{"compound": "TiCoPdGa", "space_group": "I-4m2", "method": "r²SCAN-L", "remark": "doubtful: the average over energy may be far from the value at the Fermi level itself, and can even change the other way", "electronic DOS in a window of about ±0.4 eV centered on the Fermi energy [states/eV per atom]": 0.596}
{"compound": "Mo2CoNiSi2", "space_group": "R3m", "system": "point defect Zn_Si (4-fold site), 1 in every 8 substituted", "method": "vdW-DF2", "electronic DOS in a window of about ±0.4 eV centered on the Fermi energy [states/eV per atom]": 1.156}
{"compound": "YRh2NiSi2", "space_group": "Imma", "system": "point defect V_Y^0, 36-atom simulation cell", "method": "HSE", "electronic DOS in a window of about ±0.4 eV centered on the Fermi energy [states/eV per atom]": 0.261}
{"compound": "C15 NbCo2", "space_group": "Fd-3m", "method": "rev-vdW-DF2", "electronic DOS in a window of about ±0.4 eV centered on the Fermi energy [states/eV per atom]": 1.548}
{"compound": "ordered PtSe1.4Te0.6", "space_group": "Cm", "system": "point defect Se_i^0, 45-atom simulation cell", "method": "N12", "electronic DOS in a window of about ±0.4 eV centered on the Fermi energy [states/eV per atom]": 0.331}
{"compound": "Ba3SnN", "space_group": "P63/mmc", "system": "point defect V_Ba^0, 30-atom simulation cell", "method": "LDA", "electronic DOS in a window of about ±0.4 eV centered on the Fermi energy [states/eV per atom]": 0.933}
{"compound": "TiTa2Nb5C4", "space_group": "P3m1", "system": "point defect W_Ti, 1 in every 4 substituted", "method": "r²SCAN", "electronic DOS in a window of about ±0.4 eV centered on the Fermi energy [states/eV per atom]": 0.411}
{"compound": "Hf6CN", "space_group": "P-31c", "system": "Zr substituting for Hf, 1 in 24", "method": "r²SCAN", "electronic DOS in a window of about ±0.4 eV centered on the Fermi energy [states/eV per atom]": 0.674}
{"compound": "tantalum(IV) sulfide", "space_group": "R-3m", "system": "point defect Sc_Ta, 25% Sc substitution", "method": "vdW-DF-cx", "electronic DOS in a window of about ±0.4 eV centered on the Fermi energy [states/eV per atom]": 0.308}
{"compound": "anticotunnite magnesium silicide", "system": "point defect Cd_Mg (13-fold site), 1 in every 32 substituted", "method": "LDA", "electronic DOS in a window of about ±0.4 eV centered on the Fermi energy [states/eV per atom]": 0.227}
{"compound": "Pt2PdAl", "space_group": "Fmmm", "system": "point defect Ga_Al, 1 in every 8 substituted", "method": "HSE", "electronic DOS in a window of about ±0.4 eV centered on the Fermi energy [states/eV per atom]": 0.408}
{"compound": "Co2Al5", "space_group": "P63/mmc", "system": "point defect Rh_Co (6-fold site), 1 in every 8 substituted", "method": "r²SCAN", "remark": "doubtful: the average over energy may be far from the value at the Fermi level itself, and can even change the other way", "electronic DOS in a window of about ±0.4 eV centered on the Fermi energy [states/eV per atom]": 0.242}
{"compound": "LaRh2PtB", "space_group": "P2/m", "system": "point defect Y_La, 1 in every 6 substituted", "method": "r²SCAN+SOC", "electronic DOS in a window of about ±0.4 eV centered on the Fermi energy [states/eV per atom]": 0.216}
{"compound": "titanium(II) sulfide", "space_group": "P63/mmc", "method": "GGA-PBEsol", "electronic DOS in a window of about ±0.4 eV centered on the Fermi energy [states/eV per atom]": 0.549}
{"compound": "TaW3S3Se5", "space_group": "P1", "system": "W-site vanadium (next to 1 S and 5 Se), 1 in every 6 substituted", "method": "LDA", "electronic DOS in a window of about ±0.4 eV centered on the Fermi energy [states/eV per atom]": 0.437}
{"compound": "Mn3Ir", "space_group": "Pm-3m", "method": "r²SCAN", "electronic DOS in a window of about ±0.4 eV centered on the Fermi energy [states/eV per atom]": 0.850, "spin polarization near the Fermi level [%]": -24.30, "maximum local spin moment [μ_B]": 4.070, "expt.": "ordered moment = 2.6 μB (L12 (AuCu3 type), for Mn)"}